First-principles data

Zr$_3$TaN (space group Pm$\bar{3}$m) by TM → density of states within about 0.4 eV of the Fermi level 0.667 states/eV per atom
Ca2ScPd3, (101) film, about 10 Å thick (on the ordered crystal's own axes), with Sr for the outermost Ca by PBEsol → density of states within about 0.2 eV of the Fermi level 0.630 states/eV per atom
indium nitride, Co$_{\mathrm{In}}$, site fraction 1/18 by HSE06 → theoretical widest gap near the Fermi level 0.747 eV, theoretical gap between filled and empty levels 0.747 eV, net spin moment of the cell 4 μB, largest spin moment on one atom 2.942 μB; vs experimental value: undoped InN (P63mc): band gap 0.7 eV (approximate)
ThPtAl (space group P31m), V$_{\mathrm{Pt}}$ (q = 0) (9-fold site), relative to the pure elements, supercell of 54 atoms by PBEsol → formation energy 3.39 eV
ordered CdS$_{0.2}$Se$_{0.8}$ (space group I$\bar{4}$m2), (100)-oriented surface, 4.3 Å slab by r2SCAN+rVV10 → surface energy 0.42 J/m2
LaZr$_2$Sn (space group Cmcm), (001)-oriented surface, 8.8 Å slab by LDA → density of states within about 0.2 eV of the Fermi level 1.405 states/eV per atom
ZrVSe$_4$ (space group P2$_1$), (001)-oriented surface, 13.1 Å slab by PBEsol → work function 4.46 eV
LaRu$_2$B$_2$, (010) surface slab, ~9 Å thick, outermost La replaced by Y by PBEsol → density of states within about 0.2 eV of the Fermi level 0.597 states/eV per atom
Sn$_5$BiSe$_6$ (space group C2/m), (010)-oriented surface, 18.6 Å slab by HLE17 → density of states within about 0.2 eV of the Fermi level 0.312 states/eV per atom
SrBeAsH (space group P3m1) by PBEsol (remark: without LO-TO splitting) → highest zone-center phonon frequency 1433 cm-1
K$_3$Ta$_2$PbO$_9$ (space group P$\bar{3}$m1), Ba$_{\mathrm{K}}$ (site 1 of 2), site fraction 1/6 by PBEsol → density of states within about 0.4 eV of the Fermi level 0.375 states/eV per atom
Nb$_3$Mo (space group Fm$\bar{3}$m), vanadium atom occupying a Mo lattice site, site fraction 1/8 by PBEsol → density of states within about 0.4 eV of the Fermi level 1.123 states/eV per atom
Cs$_2$WClBr$_5$ (space group I4mm) by rev-vdW-DF2 → density of states within about 0.4 eV of the Fermi level 0.846 states/eV per atom
Cd$_2$HgTe$_3$, (010) surface slab, ≈14-Å-thick layer, film plane {110} in the underlying cubic frame by HISS → theoretical smallest direct gap 1.878 eV
Ag$_3$SiF$_7$ (space group Cm), Pb$_{\mathrm{Ag}}$ (3-fold site), site fraction 1/9 by r2SCAN (remark: doubtful: it includes the strain energy of another functional's geometry) → substitution energy -1.31 eV
LaAuIn (space group Pnma) by PBEsol → elastic Debye temperature 178.7 K